Computed values

Formula; System; Method; Remark; Result
pristine W(110); reaction HfCp2Me2 → Hf(C5H5)2Me* + Me* (HfCp2Me2 = bis(cyclopentadienyl)dimethylhafnium), 1.13 nm² cell; r2SCAN+rVV10; "this method missed its lab check on barriers; the adsorbed molecule has a nearly broken bond"; energy barrier with respect to the adsorbed state 2.01 eV
α-cristobalite SiO2(101) terminated by 4.9 non-geminal single silanol groups per nm²; reaction O-H* + Si(nPr)(OMe)3 → O-Si(nPr)(OMe)2* + MeOH (first ligand exchange), 1.63 nm² cell; r2SCAN+rVV10; "this method missed its lab check on barriers; a higher saddle may lie on the way"; "activation energy with respect to the adsorbed reactant 0.98 eV; relative energy of the transition state (zero = separated reactants) -0.10 eV; backward barrier from the adsorbed products 1.11 eV"
Si(111) with one F on each top Si atom; "etch step (*Si)2SiF2 + H(g) → (*Si)SiHF2 + *Si• (H• breaking the Si-Si back bond; once the site has reacted with 1 F2), 1.15 nm² cell"; r2SCAN+rVV10; "this method missed its lab check on barriers; an adsorbed atom starts beneath the surface; no saddle was found; semilocal DFT tends to lower or remove radicals' barriers"; forward activation energy, relative to the initial state (IS) 0.00 eV
α-Al2O3(0001), hydroxylated, 15.3 bridging OH groups/nm²; reaction O-H* + SiMe3(NMe2) → O-SiMe3* + HNMe2 (first ligand exchange), 1.37 nm² cell; r2SCAN+rVV10; "this method missed its lab check on barriers; a higher saddle may lie on the way; a lower path may exist; no saddle was found; the by-product is still bonded"; activation energy with respect to the adsorbed reactant 2.01 eV
B/P co-doped amorphous silica (3 B and 2 P per 14 Si, Si28B6P4O75 supercell); reaction P=O + H2O → P(OH)-OH of one molecule with one P=O bond, at one 1.45 Å bond picked for a low transition state, with the attacked P bonded to 4 O, and the double bond's O to 1 P; PBE0-D3(BJ) on r2SCAN+rVV10 geometries; "barely checked against measurements; the glass is a bond-switching model; other bonds change too; probably about 0.2 eV too low, to judge by coupled cluster on molecules; the highest of 2 saddles; includes the molecule's move from another atom, where it may react more easily; a higher saddle may lie on the way"; activation barrier ΔE‡ referenced to the molecule's most stable precursor state at the bond 0.65 eV
β-Si3N4(0001) with 6.0 × 10¹⁴ OH/cm² and 6.0 × 10¹⁴ NH/cm²; etch step (*N)2(*NH)Si(OH) + H2O(g) → (*N)2Si(OH)2···*NH2 (H2O adding across the Si-N back bond (to *NH)), 1.50 nm² cell; r2SCAN+rVV10; "this method missed its lab check on barriers; the surface is metastable, as it has a lower form"; "reaction barrier measured from the adsorbed initial state 2.00 eV; transition state energy ETS referenced to the free reactants 1.37 eV; reverse activation energy 0.48 eV"
bare monoclinic HfO2(-111); etch step HF(g) → F (on 1 Hf) + H (on 1 O) (HF splitting its H-F bond, starting over Hf and O), 1.31 nm² cell; r2SCAN+rVV10; "not checked against measurements; no saddle was found; the barrier from the intact adsorbed state is unknown"; forward activation energy, relative to the initial state (IS) 0.00 eV
m-ZrO2(001) surface hydroxylated with 7.5 bridge-bonded OH per nm²; "reaction O-HfCl3* + H2O → O-HfCl2(OH)* + HCl (co-reactant's ligand exchange; following O-H* + HfCl4 → O-HfCl3* + HCl; the grafted Hf is bonded to two O and one OH of the surface), 1.07 nm² cell"; RPBE//r2SCAN+rVV10; "r2SCAN+rVV10 missed its lab check on barriers; a higher saddle may lie on the way; a lower path may exist; other bonds change too; the barrier may be largely the molecule's release from another site"; "activation energy with respect to the adsorbed reactant 1.31 eV; relative energy of the transition state (zero = separated reactants) 0.82 eV; reverse activation barrier with an intermediate as starting state 1.21 eV; ΔE‡_overall, largest rise from any state to a subsequent one, desorption step included 1.31 eV"
In0.5Ga0.5As (110) surface, no adsorbates; "etch step *InCl2 + Cl2(g) → *InCl2-Cl + Cl (on 1 As and 1 In) (Cl2 splitting its Cl-Cl bond; once the site has reacted with 2 Cl2), 1.46 nm² cell"; rev-vdW-DF2//r2SCAN+rVV10; "not checked against measurements; a barrierless path may exist; a lower path may exist; a surface atom is also pulled from its site; the alloy is an ordered stand-in; the saddle may be that of another motion"; "Ea from an intermediate 0.22 eV; apparent activation barrier relative to the separated reactants -0.37 eV; maximum energy climb along the reaction path, from any state to a later one 0.29 eV"
H-covered Si(001)-2×1, with its top three layers of Ge; "reaction H* + H* → H2(g) (recombinative desorption; both atoms leave one Ge atom) with both atoms from the first of two neighbouring top atoms that aren't dimerised (GeH-H and GeH-H), 2.36 nm² cell"; HSE06-D3(BJ)//r2SCAN+rVV10; r2SCAN+rVV10 missed its lab check on barriers; "activation energy 1.73 eV; backward barrier from the adsorbed products 0.70 eV"
bilayer-stepped 4H-SiC(0001), otherwise H-saturated; "reaction C2H4(g) → C2H4* (addition to dangling bonds; one C atom bonds to each site) at two neighbouring atoms of a step's edge (bare C and bare C), 2.62 nm² cell"; HSE06-D3(BJ)//r2SCAN+rVV10; "r2SCAN+rVV10 missed its lab check on barriers; a spin crossing wasn't calculated; a structure isn't fully relaxed; its electronic state is in doubt"; "activation energy with respect to the adsorbed reactant 0.31 eV; relative energy of the transition state (zero = separated reactants) 0.00 eV; reverse activation energy 3.48 eV; overall barrier height, largest energy difference between any state and a later, higher one 0.31 eV"
AlN(0001), with three F for every four top Al atoms; etch step *AlF + *N + HF(g) + H2O(g) → *AlF-F + *N-H + H2O(g) (HF splitting its H-F bond over AlF and N, with H2O as the proton's relay), at a site with one N that starts bonded to Al at 1.91, Al at 1.93, Al at 1.94 and Al at 1.95 Å, 1.00 nm² cell; HSE06-D3(BJ)//r2SCAN+rVV10; "not checked against measurements; a higher saddle may lie on the way; a lower path may exist; other bonds change too; the polar slab has an unscreened field; the saddle covers only a later part of the step"; "reaction barrier measured from the adsorbed initial state 2.69 eV; transition state energy ETS referenced to the free reactants -1.07 eV"